Simulation summary

- m-Hf0.5Zr0.5O2 (010) slab in vacuum (P21/c, 7 cation layers), plane-by-plane Hf/Zr ordering, uncovered surfaces: LDA on r²SCAN+rVV10 geometries (remark: not checked against measurements) surface energy (mean of both faces) 1.67 J/m^2, total energy relative to the bulk m-phase (P21/c) 396.1 meV per cation, size of the vacuum-level shift from one face to the other 0.03 eV
- slab model of the tetragonal ZrO2 (001) surface (P42/nmc, free-standing, 6 cation layers), hkl for a 3.6 × 3.6 × 5.2 Å cell, ε_biax = +3%, bare, symmetry enforced: LDA on r²SCAN+rVV10 geometries (remark: not checked against measurements; keeps its phase only while its symmetry is held) surface energy (mean of both faces, relative to the equally strained crystal) 1.61 J/m^2, ΔE vs. unstrained bulk m-phase (P21/c) 683.1 meV per cation, size of the vacuum-level shift from one face to the other 0.00 eV
- slab model of the tetragonal HfO2 (101) surface (P42/nmc, free-standing, 5 cation layers), hkl in the 3.6 × 3.6 × 5.2 Å cell setting, O → 2 F substitution at a coverage of 2 per 45 Å² on each surface: LDA on r²SCAN+rVV10 geometries (remark: not checked against measurements; it may have no barrier to the lower form; only metastable) surface energy (mean of both faces, relative to the crystal and free HF and H2O at 0 K) -0.10 J/m^2, formation energy relative to bulk monoclinic P21/c and gas-phase HF and H2O at 0 K 85.6 meV per cation, ΔE_rxn per O exchanged for 2 F (clean-slab reference, HF consumed, H2O formed, negative if favored) -2.206 eV, size of the vacuum-level shift from one face to the other 0.02 eV